Calculated properties

PBEsol predicts that the (10-10) surface plane of Hf2GaN (P6_3/mmc) (11.0 Å slab) has a vacuum work function of 3.9 eV. PBEsol gives a sheet of titanium(IV) sulfide (TiS2) a vacuum work function of 5.8 eV. rVV10 gives the (0001) surface of U2N3 (P-3m1) (11.3 Å film) a vacuum work function of 4.2 eV. mBEEF predicts that the (001) surface plane of YFeAl4 (Pmma) (13.3 Å slab) has a vacuum work function of 3.7 eV. PBEsol predicts that the (010) surface plane of Zr2Ru3PdSi3 (Amm2) (21.7 Å slab) has a vacuum work function of 3.8 eV. r2SCAN+D3(BJ) predicts that the (010) surface plane of CaAg2ZnF8 (C2/m) (3.4 Å slab) has a vacuum work function of 7.8 eV. r2SCAN+D3(BJ)-ATM+SOC gives the (10-10) surface of V6Au (R-3) (16.1 Å film) a vacuum work function of 4.3 eV. MS-PBEl gives the (110) surface of V5Pd (C2/m) (11.4 Å film) a vacuum work function of 3.6 eV. r2SCAN predicts that the (101) surface plane of Fe4Co3 (I4/mmm) (8.3 Å slab) has a vacuum work function of 3.9 eV. PBEsol predicts that the (101) surface plane of Ag3Cu7 (P4/mmm) (11.2 Å slab) has a vacuum work function of 4.4 eV. r2SCAN gives a (100) film of RuIr2Co (~8 Å thick ({110} of the parent tetragonal lattice), outermost Ru replaced by Ni) (remark: doubtful) a vacuum work function of 5.0 eV. r2SCAN predicts that the (110) surface of Rh3NiGa2 (P4/mmm) (8.4 Å film) has a vacuum work function of 4.7 eV.